Simulation summary

Crystal  Space group  Method  Result
EuMoF6  R-3  r²SCAN+U  absorption of a small sphere in water (400 to 700 nm) 0.01 μm²/μm³; absorption of a small sphere in water (700 to 1350 nm) 0.46 μm²/μm³
orthorhombic PuCe2N4  Pbam  hybrid DFT (HSE06)  computed least direct gap 1.05 eV
tetragonal CdRbClF2  P4mm  DFT (r2SCAN)  mean electron mass 0.46 electron masses
AlB2-type Ga2Ca  -  DFT (r2SCAN)  electrons per atom (filled shells, Ga 4s) 1.1; band centre from the Fermi level (filled shells, Ga 4s) -6.72 eV; electrons per atom (filled shells, Ga 4p) 2.6; band centre from the Fermi level (filled shells, Ga 4p) -2.40 eV
monoclinic ZnSb2  P21/c  r²SCAN+rVV10  gap slope with pressure 19.4 meV/GPa; computed gap slope with log volume -0.91 eV; computed least direct gap slope with log volume -1.23 eV; hydrostatic bulk modulus 46.8 GPa
Ti6Mn5Fe  Immm  DFT (r2SCAN)  site moments (Fe) 1.59 μB
TlHg2AlCl4  P1  r²SCAN+rVV10  mean Bader basin volume (Tl) 30.7 Å³; mean Bader basin volume (Hg) 34.2 Å³; mean Bader basin volume (Al) 4.5 Å³; mean Bader basin volume (Cl) 30.9 Å³
tetragonal Mo2WNb  P4/mmm  DFT (r2SCAN)  resistivity times mean free path along worst axis 8.25 ×10⁻¹⁶ Ω m²